DFT results

* InMg<sub>2</sub>AgSe<sub>4</sub> [Cm]: Boltzmann equation in r2SCAN+rVV10 relative coherence contribution to the lattice thermal conductivity at 300 K (BTE, r2SCAN) 10.00 %, anisotropy factor κ<sub>lat</sub>(max)/κ<sub>lat</sub>(min) at T = 300 K from the BTE with the r2SCAN meta-GGA 1.83, lattice thermal conductivity along the least conductive direction at 300 K (BTE, r2SCAN) 0.82 W/mK, average relative linewidth ⟨Γ/ω⟩ at 300 K from the r2SCAN phonon Boltzmann equation 4.80 %, directionally averaged lattice thermal conductivity κ<sub>L</sub> at 300 K from the r2SCAN phonon BTE 1.12 W/mK
* Be<sub>2</sub>Er<sub>2</sub>GeO<sub>7</sub> [P-42<sub>1</sub>m]: Boltzmann equation in r2SCAN relative coherence contribution to the lattice thermal conductivity at 300 K (BTE, r2SCAN) 10.85 %, r2SCAN average phonon linewidth-to-frequency ratio at 300 K 2.5 %, directionally averaged lattice thermal conductivity κ<sub>L</sub> at 300 K from the r2SCAN phonon BTE 4.42 W/mK
* Nb<sub>2</sub>ZrZnO<sub>8</sub> [P2]: Boltzmann equation in r2SCAN relative coherence contribution to the lattice thermal conductivity at 300 K (BTE, r2SCAN) 16.60 %, anisotropy factor κ<sub>lat</sub>(max)/κ<sub>lat</sub>(min) at T = 300 K from the BTE with the r2SCAN meta-GGA 2.12, κ<sub>lat</sub> along the lowest-conductivity axis (T = 300 K, r²SCAN) 2.06 W/mK, average relative linewidth ⟨Γ/ω⟩ at 300 K from the r2SCAN phonon Boltzmann equation 3.15 %, directionally averaged lattice thermal conductivity κ<sub>L</sub> at 300 K from the r2SCAN phonon BTE 3.27 W/mK
* Lu<sub>2</sub>SeS<sub>2</sub> [Immm]: Boltzmann equation in r2SCAN+rVV10 relative coherence contribution to the lattice thermal conductivity at 300 K (BTE, r2SCAN) 1.21 %, anisotropy factor κ<sub>lat</sub>(max)/κ<sub>lat</sub>(min) at T = 300 K from the BTE with the r2SCAN meta-GGA 1.79, lattice thermal conductivity along the least conductive direction at 300 K (BTE, r2SCAN) 4.84 W/mK, average relative linewidth ⟨Γ/ω⟩ at 300 K from the r2SCAN phonon Boltzmann equation 1.61 %, directionally averaged lattice thermal conductivity κ<sub>L</sub> at 300 K from the r2SCAN phonon BTE 7.11 W/mK
* SnRhS [P2<sub>1</sub>/c]: Boltzmann equation in r2SCAN+rVV10 relative coherence contribution to the lattice thermal conductivity at 300 K (BTE, r2SCAN) 0.60 %, anisotropy factor κ<sub>lat</sub>(max)/κ<sub>lat</sub>(min) at T = 300 K from the BTE with the r2SCAN meta-GGA 1.12, lattice thermal conductivity along the least conductive direction at 300 K (BTE, r2SCAN) 14.90 W/mK, average relative linewidth ⟨Γ/ω⟩ at 300 K from the r2SCAN phonon Boltzmann equation 0.62 %, directionally averaged lattice thermal conductivity κ<sub>L</sub> at 300 K from the r2SCAN phonon BTE 15.65 W/mK
* Tm<sub>2</sub>TeO<sub>6</sub> [P4<sub>2</sub>/mnm]: Boltzmann equation in r2SCAN relative coherence contribution to the lattice thermal conductivity at 300 K (BTE, r2SCAN) 2.72 %, average relative linewidth ⟨Γ/ω⟩ at 300 K from the r2SCAN phonon Boltzmann equation 1.49 %, directionally averaged lattice thermal conductivity κ<sub>L</sub> at 300 K from the r2SCAN phonon BTE 11.88 W/mK, r²SCAN κ<sub>l</sub>,avg at T = 300 K and grain size d = 50 nm 5.7 W/mK
* KTlO2 [P63/mmc]: Boltzmann equation in r2SCAN relative coherence contribution to the lattice thermal conductivity at 300 K (BTE, r2SCAN) 6.00 %, anisotropy factor κ<sub>lat</sub>(max)/κ<sub>lat</sub>(min) at T = 300 K from the BTE with the r2SCAN meta-GGA 1.70, lattice thermal conductivity along the least conductive direction at 300 K (BTE, r2SCAN) 3.00 W/mK, average relative linewidth ⟨Γ/ω⟩ at 300 K from the r2SCAN phonon Boltzmann equation 4.30 %, r²SCAN-calculated mean κ<sub>ph</sub> at 300 K 4.4 W/mK
* MnNaCl<sub>4</sub> [C2/c]: Boltzmann equation in r2SCAN+rVV10 relative coherence contribution to the lattice thermal conductivity at 300 K (BTE, r2SCAN) 15.65 %, mode-averaged phonon linewidth normalized by frequency at 300 K in r2SCAN with van der Waals corrections 5.0 %
* Cu2AlBS4 [I-4]: Boltzmann equation in r2SCAN+rVV10 relative coherence contribution to the lattice thermal conductivity at 300 K (BTE, r2SCAN) 1.78 %, anisotropy factor κ<sub>lat</sub>(max)/κ<sub>lat</sub>(min) at T = 300 K from the BTE with the r2SCAN meta-GGA 1.14, lattice thermal conductivity along the least conductive direction at 300 K (BTE, r2SCAN) 7.31 W/mK, average relative linewidth ⟨Γ/ω⟩ at 300 K from the r2SCAN phonon Boltzmann equation 1.81 %, r²SCAN+rVV10 κ<sub>l</sub>,avg at T = 300 K 7.7 W/mK
* LiCrBr4 [P2/m]: Boltzmann equation in r2SCAN+rVV10 relative coherence contribution to the lattice thermal conductivity at 300 K (BTE, r2SCAN) 3.68 %, average relative linewidth ⟨Γ/ω⟩ at 300 K from the r2SCAN phonon Boltzmann equation 4.54 %
* Ruddlesden–Popper Zr<sub>2</sub>Sr<sub>3</sub>O<sub>7</sub> [Cmc2<sub>1</sub>]: Boltzmann equation in r2SCAN relative coherence contribution to the lattice thermal conductivity at 300 K (BTE, r2SCAN) 28.29 %, anisotropy factor κ<sub>lat</sub>(max)/κ<sub>lat</sub>(min) at T = 300 K from the BTE with the r2SCAN meta-GGA 1.13, lattice thermal conductivity along the least conductive direction at 300 K (BTE, r2SCAN) 2.12 W/mK, average relative linewidth ⟨Γ/ω⟩ at 300 K from the r2SCAN phonon Boltzmann equation 4.12 %, directionally averaged lattice thermal conductivity κ<sub>L</sub> at 300 K from the r2SCAN phonon BTE 2.28 W/mK, r²SCAN κ<sub>l</sub>,avg at T = 300 K and grain size d = 20 nm 1.46 W/mK
* Sr2GeO4 [P21/c]: Boltzmann equation in r2SCAN relative coherence contribution to the lattice thermal conductivity at 300 K (BTE, r2SCAN) 23.91 %, anisotropy factor κ<sub>lat</sub>(max)/κ<sub>lat</sub>(min) at T = 300 K from the BTE with the r2SCAN meta-GGA 1.47, lattice thermal conductivity along the least conductive direction at 300 K (BTE, r2SCAN) 1.69 W/mK, average relative linewidth ⟨Γ/ω⟩ at 300 K from the r2SCAN phonon Boltzmann equation 3.40 %, directionally averaged lattice thermal conductivity κ<sub>L</sub> at 300 K from the r2SCAN phonon BTE 2.00 W/mK
* ZnMgTeSe [R3m]: Boltzmann equation in r2SCAN+rVV10 relative coherence contribution to the lattice thermal conductivity at 300 K (BTE, r2SCAN) 0.50 %, anisotropy factor κ<sub>lat</sub>(max)/κ<sub>lat</sub>(min) at T = 300 K from the BTE with the r2SCAN meta-GGA 1.37, lattice thermal conductivity along the least conductive direction at 300 K (BTE, r2SCAN) 11.01 W/mK, average relative linewidth ⟨Γ/ω⟩ at 300 K from the r2SCAN phonon Boltzmann equation 0.87 %, r²SCAN+rVV10 κ<sub>l</sub>,avg at T = 300 K 13.7 W/mK
* wurtzite-stannite MgCu<sub>2</sub>SiSe<sub>4</sub>: Boltzmann equation in r2SCAN relative coherence contribution to the lattice thermal conductivity at 300 K (BTE, r2SCAN) 3.62 %, anisotropy factor κ<sub>lat</sub>(max)/κ<sub>lat</sub>(min) at T = 300 K from the BTE with the r2SCAN meta-GGA 1.21, κ<sub>lat</sub> along the lowest-conductivity axis (T = 300 K, r²SCAN) 3.07 W/mK, average relative linewidth ⟨Γ/ω⟩ at 300 K from the r2SCAN phonon Boltzmann equation 2.34 %, directionally averaged lattice thermal conductivity κ<sub>L</sub> at 300 K from the r2SCAN phonon BTE 3.50 W/mK
* gallium sesquisulfide [P-3m1]: Boltzmann equation in r2SCAN+rVV10 relative coherence contribution to the lattice thermal conductivity at 300 K (BTE, r2SCAN) 3.57 %, anisotropy factor κ<sub>lat</sub>(max)/κ<sub>lat</sub>(min) at T = 300 K from the BTE with the r2SCAN meta-GGA 6.14, minimum over directions of the lattice thermal conductivity (LTC) at 300 K using r²SCAN with a dispersion correction 1.00 W/mK, mode-averaged phonon linewidth normalized by frequency at 300 K in r2SCAN with van der Waals corrections 3.7 %, directionally averaged lattice thermal conductivity κ<sub>L</sub> at 300 K from the r2SCAN phonon BTE 4.45 W/mK
* lead metasilicate [R-3]: Boltzmann equation in r2SCAN+rVV10 relative coherence contribution to the lattice thermal conductivity at 300 K (BTE, r2SCAN) 2.33 %, average relative linewidth ⟨Γ/ω⟩ at 300 K from the r2SCAN phonon Boltzmann equation 1.10 %, directionally averaged lattice thermal conductivity κ<sub>L</sub> at 300 K from the r2SCAN phonon BTE 14.62 W/mK
* α-bismuth tantalate: Boltzmann equation in r2SCAN+rVV10 relative coherence contribution to the lattice thermal conductivity at 300 K (BTE, r2SCAN) 18.70 %, anisotropy factor κ<sub>lat</sub>(max)/κ<sub>lat</sub>(min) at T = 300 K from the BTE with the r2SCAN meta-GGA 1.51, lattice thermal conductivity along the least conductive direction at 300 K (BTE, r2SCAN) 2.67 W/mK, average relative linewidth ⟨Γ/ω⟩ at 300 K from the r2SCAN phonon Boltzmann equation 2.93 %, directionally averaged lattice thermal conductivity κ<sub>L</sub> at 300 K from the r2SCAN phonon BTE 3.16 W/mK
* CsSbO<sub>3</sub> [R-3]: Boltzmann equation in r2SCAN+rVV10 relative coherence contribution to the lattice thermal conductivity at 300 K (BTE, r2SCAN) 5.35 %, ratio of the largest to the smallest principal lattice thermal conductivity at 300 K in r2SCAN with van der Waals interactions 3.77, lattice thermal conductivity along the least conductive direction at 300 K (BTE, r2SCAN) 1.27 W/mK, mode-averaged phonon linewidth normalized by frequency at 300 K in r2SCAN with van der Waals corrections 1.9 %, directionally averaged lattice thermal conductivity κ<sub>L</sub> at 300 K from the r2SCAN phonon BTE 3.62 W/mK
* Sn<sub>2</sub>BeMgP<sub>4</sub> [I-4]: Boltzmann equation in r2SCAN+rVV10 relative coherence contribution to the lattice thermal conductivity at 300 K (BTE, r2SCAN) 0.00 %, anisotropy factor κ<sub>lat</sub>(max)/κ<sub>lat</sub>(min) at T = 300 K from the BTE with the r2SCAN meta-GGA 1.05, lattice thermal conductivity along the least conductive direction at 300 K (BTE, r2SCAN) 19.65 W/mK, average relative linewidth ⟨Γ/ω⟩ at 300 K from the r2SCAN phonon Boltzmann equation 0.50 %, directionally averaged lattice thermal conductivity κ<sub>L</sub> at 300 K from the r2SCAN phonon BTE 20.31 W/mK
* TaMnO<sub>4</sub> [P-1]: Boltzmann equation in r2SCAN relative coherence contribution to the lattice thermal conductivity at 300 K (BTE, r2SCAN) 4.47 %, r2SCAN average phonon linewidth-to-frequency ratio at 300 K 1.6 %
* Cr<sub>2</sub>Sr<sub>3</sub>S<sub>6</sub> [R-3c]: Boltzmann equation in r2SCAN relative coherence contribution to the lattice thermal conductivity at 300 K (BTE, r2SCAN) 13.23 %, r2SCAN average phonon linewidth-to-frequency ratio at 300 K 2.1 %
* Gd3CdAlS7 [P63]: Boltzmann equation in r2SCAN relative coherence contribution to the lattice thermal conductivity at 300 K (BTE, r2SCAN) 16.63 %, r2SCAN average phonon linewidth-to-frequency ratio at 300 K 2.7 %
* orthorhombic magnesium silicon nitride [Pna2<sub>1</sub>]: Boltzmann equation in r2SCAN relative coherence contribution to the lattice thermal conductivity at 300 K (BTE, r2SCAN) 0.53 %, anisotropy factor κ<sub>lat</sub>(max)/κ<sub>lat</sub>(min) at T = 300 K from the BTE with the r2SCAN meta-GGA 1.13, lattice thermal conductivity along the least conductive direction at 300 K (BTE, r2SCAN) 53.70 W/mK, average relative linewidth ⟨Γ/ω⟩ at 300 K from the r2SCAN phonon Boltzmann equation 0.41 %, directionally averaged lattice thermal conductivity κ<sub>L</sub> at 300 K from the r2SCAN phonon BTE 58.37 W/mK, r²SCAN κ<sub>l</sub>,avg at T = 300 K and grain size d = 20 nm 10.39 W/mK; vs experimental value: thermal conductivity 23 W/(m K) (ceramic, 300 K)
* orthorhombic calcium titanium oxide: Boltzmann equation in r2SCAN relative coherence contribution to the lattice thermal conductivity at 300 K (BTE, r2SCAN) 40.55 %, anisotropy factor κ<sub>lat</sub>(max)/κ<sub>lat</sub>(min) at T = 300 K from the BTE with the r2SCAN meta-GGA 1.12, lattice thermal conductivity along the least conductive direction at 300 K (BTE, r2SCAN) 3.09 W/mK, average relative linewidth ⟨Γ/ω⟩ at 300 K from the r2SCAN phonon Boltzmann equation 6.29 %, r²SCAN-calculated mean κ<sub>ph</sub> at 300 K 3.22 W/mK; vs experimental value: thermal conductivity 4.7 W/(m K) (ceramic, 298 K, 2.2% porosity)
* SrIn2As2 [P63/mmc]: Boltzmann equation in r2SCAN relative coherence contribution to the lattice thermal conductivity at 300 K (BTE, r2SCAN) 1.85 %, average relative linewidth ⟨Γ/ω⟩ at 300 K from the r2SCAN phonon Boltzmann equation 0.92 %
* Al<sub>2</sub>Ca<sub>4</sub>Si<sub>2</sub>O<sub>11</sub> [C2]: Boltzmann equation in r2SCAN relative coherence contribution to the lattice thermal conductivity at 300 K (BTE, r2SCAN) 25.80 %, anisotropy factor κ<sub>lat</sub>(max)/κ<sub>lat</sub>(min) at T = 300 K from the BTE with the r2SCAN meta-GGA 1.19, lattice thermal conductivity along the least conductive direction at 300 K (BTE, r2SCAN) 3.21 W/mK, average relative linewidth ⟨Γ/ω⟩ at 300 K from the r2SCAN phonon Boltzmann equation 2.89 %, r²SCAN-calculated mean κ<sub>ph</sub> at 300 K 3.5 W/mK
* Zn<sub>6</sub>VO<sub>16</sub>P<sub>3</sub> [P1]: Boltzmann equation in r2SCAN relative coherence contribution to the lattice thermal conductivity at 300 K (BTE, r2SCAN) 13.71 %, anisotropy factor κ<sub>lat</sub>(max)/κ<sub>lat</sub>(min) at T = 300 K from the BTE with the r2SCAN meta-GGA 1.37, κ<sub>lat</sub> along the lowest-conductivity axis (T = 300 K, r²SCAN) 1.90 W/mK, average relative linewidth ⟨Γ/ω⟩ at 300 K from the r2SCAN phonon Boltzmann equation 3.20 %, directionally averaged lattice thermal conductivity κ<sub>L</sub> at 300 K from the r2SCAN phonon BTE 2.17 W/mK
* Ba3Ga3TaSi2O14 [P321]: Boltzmann equation in r2SCAN relative coherence contribution to the lattice thermal conductivity at 300 K (BTE, r2SCAN) 13.29 %, anisotropy factor κ<sub>lat</sub>(max)/κ<sub>lat</sub>(min) at T = 300 K from the BTE with the r2SCAN meta-GGA 1.53, κ<sub>lat</sub> along the lowest-conductivity axis (T = 300 K, r²SCAN) 2.42 W/mK, average relative linewidth ⟨Γ/ω⟩ at 300 K from the r2SCAN phonon Boltzmann equation 2.40 %, directionally averaged lattice thermal conductivity κ<sub>L</sub> at 300 K from the r2SCAN phonon BTE 2.86 W/mK
* Bi<sub>2</sub>PbTe<sub>4</sub> [R-3m]: Boltzmann equation in r2SCAN+rVV10 relative coherence contribution to the lattice thermal conductivity at 300 K (BTE, r2SCAN) 11.00 %, anisotropy factor κ<sub>lat</sub>(max)/κ<sub>lat</sub>(min) at T = 300 K from the BTE with the r2SCAN meta-GGA 2.09, minimum over directions of the lattice thermal conductivity (LTC) at 300 K using r²SCAN with a dispersion correction 0.74 W/mK, mode-averaged phonon linewidth normalized by frequency at 300 K in r2SCAN with van der Waals corrections 2.5 %, directionally averaged lattice thermal conductivity κ<sub>L</sub> at 300 K from the r2SCAN phonon BTE 1.27 W/mK
* Gd2S3-type scandium(III) oxide: Boltzmann equation in r2SCAN relative coherence contribution to the lattice thermal conductivity at 300 K (BTE, r2SCAN) 21.00 %, κ<sub>L</sub>,max/κ<sub>L</sub>,min (r2SCAN, 300 K) 2.71, κ<sub>lat</sub> along the lowest-conductivity axis (T = 300 K, r²SCAN) 2.36 W/mK, r2SCAN average phonon linewidth-to-frequency ratio at 300 K 3.5 %, directionally averaged lattice thermal conductivity κ<sub>L</sub> at 300 K from the r2SCAN phonon BTE 4.14 W/mK; vs experimental value: Sc2O3 (Ia-3): thermal conductivity 16.5 W/(m K) (single crystal)
* Mg<sub>2</sub>BN<sub>2</sub>Br [C2/c]: Boltzmann equation in r2SCAN relative coherence contribution to the lattice thermal conductivity at 300 K (BTE, r2SCAN) 6.41 %, anisotropy factor κ<sub>lat</sub>(max)/κ<sub>lat</sub>(min) at T = 300 K from the BTE with the r2SCAN meta-GGA 1.18, lattice thermal conductivity along the least conductive direction at 300 K (BTE, r2SCAN) 4.05 W/mK, average relative linewidth ⟨Γ/ω⟩ at 300 K from the r2SCAN phonon Boltzmann equation 1.95 %, directionally averaged lattice thermal conductivity κ<sub>L</sub> at 300 K from the r2SCAN phonon BTE 4.41 W/mK, r²SCAN κ<sub>l</sub>,avg at T = 300 K and grain size d = 20 nm 2.66 W/mK
* Cu2BeSnTe4 [I-4]: Boltzmann equation in r2SCAN+rVV10 relative coherence contribution to the lattice thermal conductivity at 300 K (BTE, r2SCAN) 0.58 %, anisotropy factor κ<sub>lat</sub>(max)/κ<sub>lat</sub>(min) at T = 300 K from the BTE with the r2SCAN meta-GGA 1.17, lattice thermal conductivity along the least conductive direction at 300 K (BTE, r2SCAN) 8.34 W/mK, average relative linewidth ⟨Γ/ω⟩ at 300 K from the r2SCAN phonon Boltzmann equation 1.04 %, directionally averaged lattice thermal conductivity κ<sub>L</sub> at 300 K from the r2SCAN phonon BTE 9.31 W/mK